Calculated properties

Q: What does MACE-MPA-0 (machine-learned potential) give for silver aluminum molybdenum oxide (AgAlMo2O8) in #3 (-3% biaxial strain in the (001) plane)?
A: The total energy per atom referenced to zero strain is 11.92 meV atom⁻¹ and the average in-plane stress (tensile positive) is -5.773 GPa.

Task: estimate the r2SCAN result for gamma-N$_{4}$Si$_{3}$ in Fd$\bar{3}$m (+1.6% biaxial strain in the (110) plane, other dimensions held).
Answer: total energy per atom referenced to zero strain 10.41 meV atom⁻¹ and average in-plane stress (tensile positive) 12.72 GPa

Task: estimate the LDA result for Ge2Bi2Te5 in R3m (-1% uniaxial strain along [1-100]).
Answer: total energy per atom referenced to zero strain 0.600 meV atom⁻¹ and stress along the uniaxial loading direction (positive for tension) -0.642 GPa

Task: estimate the PBEsol result for Ti4AlN3 in P63/mmc (+0.8% biaxial strain in the (0001) plane).
Answer: total energy per atom referenced to zero strain 1.943 meV atom⁻¹ and average in-plane stress (tensile positive) 3.719 GPa

Task: estimate the PBE+D3(BJ) result for Hf$_{2}$I$_{3}$P$_{3}$ in Pm (+2% biaxial strain in the (001) plane, other dimensions held).
Answer: total energy per atom referenced to zero strain 4.565 meV atom⁻¹ and average in-plane stress (tensile positive) 1.256 GPa

Task: estimate the CHGNet 0.3.0+D3(BJ) (machine-learned potential) result for ordered ZrGe$_{0.5}$Si$_{0.5}$O$_{4}$ in P3 (-0.75% uniaxial strain along [11-20]).
Answer: total energy per atom referenced to zero strain 0.142 meV atom⁻¹ and stress along the uniaxial loading direction (positive for tension) -0.242 GPa

Task: estimate the PET-OMAD-S (machine-learned potential) result for N$_{3}$NaSi$_{2}$ in Cmc2$_{1}$ (+2.25% shear strain between [100] and [001]).
Answer: total energy per atom referenced to zero strain 1.379 meV atom⁻¹ and shear component of the stress tensor 1.869 GPa

Q: What does PET-MAD-S 1.6 (machine-learned potential) give for Ga$_{2}$InO$_{6}$Sc in P$\bar{3}$m1 (+1% biaxial strain in the (0001) plane)?
A: The total energy per atom referenced to zero strain is 2.112 meV atom⁻¹ and the average in-plane stress (tensile positive) is 3.015 GPa.

Task: estimate the PET-OMat-S+D3(BJ) (machine-learned potential) result for ordered In$_{0.375}$Ga$_{0.625}$Te$_{0.375}$Se$_{0.625}$ in P3m1 (-3% biaxial strain in the (0001) plane).
Answer: total energy per atom referenced to zero strain 13.06 meV atom⁻¹ and average in-plane stress (tensile positive) -2.562 GPa

Q: What does rev-vdW-DF2 give for F$_{2}$OSn$_{2}$ in C2/m (-1% biaxial strain in the (001) plane)?
A: The total energy per atom referenced to zero strain is 0.695 meV atom⁻¹ and the average in-plane stress (tensile positive) is -0.330 GPa.

Q: What does PBEsol give for ordered Ge$_{0.5}$Si$_{2.5}$C in R3m (-1% biaxial strain in the (0001) plane) (remark: doubtful)?
A: The total energy per atom referenced to zero strain is 2.372 meV atom⁻¹.

Task: estimate the SevenNet-l3i5 (machine-learned potential) result for a sheet of HfNbS4 (+1.2% uniaxial strain along a shortest lattice vector).
Answer: total energy per atom referenced to zero strain 1.035 meV atom⁻¹ and 2D uniaxial stress σ (positive in tension) 0.774 N/m

Q: What does SevenNet-0 (machine-learned potential) give for LaO$_{3}$Y in C2/m (-3% biaxial strain in the (001) plane)?
A: The total energy per atom referenced to zero strain is 20.95 meV atom⁻¹ and the average in-plane stress (tensile positive) is -7.475 GPa.

Q: What does rigid-ion Morse (force field) give for cubic perovskite BaO$_{3}$Ti (+1.2% biaxial strain in the (001) plane)?
A: The total energy per atom referenced to zero strain is 2.308 meV atom⁻¹ and the average in-plane stress (tensile positive) is 2.363 GPa.

Task: estimate the SevenNet-0 (machine-learned potential) result for Cu$_{3}$Mn in Cmmm (-0.75% uniaxial strain along [010]) (remark: not the ground state).
Answer: total energy per atom referenced to zero strain 0.040 meV atom⁻¹ and stress along the uniaxial loading direction (positive for tension) -0.123 GPa

Task: estimate the MACE-MPA-0 (machine-learned potential) result for bismuth iron aluminum oxide (BiFe2AlO6) in #146 (-3% biaxial strain in the (0001) plane).
Answer: total energy per atom referenced to zero strain 16.40 meV atom⁻¹ and average in-plane stress (tensile positive) -5.744 GPa

Task: estimate the CHGNet 0.3.0 (machine-learned potential) result for zinc-blende AsIn (+3.6% shear strain between [001] and [110]).
Answer: total energy per atom referenced to zero strain 1.006 meV atom⁻¹ and shear component of the stress tensor 0.242 GPa

Task: estimate the MACE-MPA-0 (machine-learned potential) result for ordered Na$_{2}$Mo$_{0.5}$W$_{0.5}$O$_{4}$ in F$\bar{4}$3m (-1.2% uniaxial strain along [110]).
Answer: total energy per atom referenced to zero strain 0.469 meV atom⁻¹ and stress along the uniaxial loading direction (positive for tension) -0.895 GPa

Q: What does PBEsol give for a sheet of W2MoS4Se2 (-3% biaxial strain in its plane)?
A: The total energy per atom referenced to zero strain is 30.49 meV atom⁻¹ and the average in-plane stress σ$_{2D}$ (+ tensile, − compressive) is -5.768 N/m.

Task: estimate the SevenNet-l3i5 (machine-learned potential) result for ordered Sc$_{0.5}$Ga$_{0.5}$N in R$\bar{3}$m (+3% uniaxial strain along [11-20], other dimensions held).
Answer: total energy per atom referenced to zero strain 9.671 meV atom⁻¹ and stress along the uniaxial loading direction (positive for tension) 9.262 GPa

Q: What does PET-OMat-S (machine-learned potential) give for FeNi$_{3}$Pt in I4mm (-1% biaxial strain in the (001) plane)?
A: The total energy per atom referenced to zero strain is 1.652 meV atom⁻¹ and the average in-plane stress (tensile positive) is -2.247 GPa.

Q: What does PET-OMat-S (machine-learned potential) give for bcc Fe (-1.2% uniaxial strain along [001])?
A: The total energy per atom referenced to zero strain is 0.871 meV atom⁻¹ and the stress along the uniaxial loading direction (positive for tension) is -2.031 GPa.

Task: estimate the SevenNet-l3i5 (machine-learned potential) result for AsIn$_{3}$P$_{2}$ in P3m1 (-1.5% biaxial strain in the (0001) plane).
Answer: total energy per atom referenced to zero strain 4.585 meV atom⁻¹ and average in-plane stress (tensile positive) -1.831 GPa

Q: What does PET-OMat-S (machine-learned potential) give for Ba3ZrTi2O9 in P4/mmm (+1.5% shear strain between [100] and [001])?
A: The total energy per atom referenced to zero strain is 1.004 meV atom⁻¹ and the shear component of the stress tensor is 1.549 GPa.

Q: What does SevenNet-0 (machine-learned potential) give for AuCuSn2 in Imm2 (-1% biaxial strain in the (010) plane)?
A: The total energy per atom referenced to zero strain is 1.175 meV atom⁻¹ and the average in-plane stress (tensile positive) is -0.867 GPa.

Task: estimate the PET-OMAD-S (machine-learned potential) result for Ni$_{6}$SbTe$_{2}$ in I4mm (+1.12% shear strain between [001] and [100]).
Answer: total energy per atom referenced to zero strain 0.285 meV atom⁻¹ and shear component of the stress tensor 0.558 GPa

Task: estimate the PET-MAD-S 1.6 (machine-learned potential) result for a freestanding sheet of ordered SnSe$_{0.75}$S$_{0.25}$Te (+2% biaxial strain in its plane).
Answer: total energy per atom referenced to zero strain 7.463 meV atom⁻¹ and average in-plane stress σ$_{2D}$ (+ tensile, − compressive) 1.278 N/m

Task: estimate the SevenNet-l3i5 (machine-learned potential) result for NbO$_{6}$Pb$_{2}$Sc in Pmm2 (-1.5% biaxial strain in the (010) plane).
Answer: total energy per atom referenced to zero strain 3.852 meV atom⁻¹ and average in-plane stress (tensile positive) -2.969 GPa

Task: estimate the SevenNet-l3i5 (machine-learned potential) result for BaSrZr2O6 in Amm2 (+1% uniaxial strain along [001]).
Answer: total energy per atom referenced to zero strain 0.820 meV atom⁻¹ and stress along the uniaxial loading direction (positive for tension) 1.732 GPa

Q: What does PBE give for N$_{8}$Si$_{3}$Zr$_{3}$ in P$\bar{6}$ (+0.8% biaxial strain in the (0001) plane)?
A: The total energy per atom referenced to zero strain is 1.303 meV atom⁻¹ and the average in-plane stress (tensile positive) is 2.294 GPa.

Q: What does PBE give for ordered NiSi$_{0.25}$Ge$_{0.75}$ in Pm (+3% biaxial strain in the (010) plane) (remark: doubtful)?
A: The total energy per atom referenced to zero strain is 7.605 meV atom⁻¹.

Task: estimate the B3LYP result for 3C-CSi (+3.6% shear strain between [001] and [110]) (remark: doubtful: it includes the strain energy of another functional's geometry).
Answer: total energy per atom referenced to zero strain 10.84 meV atom⁻¹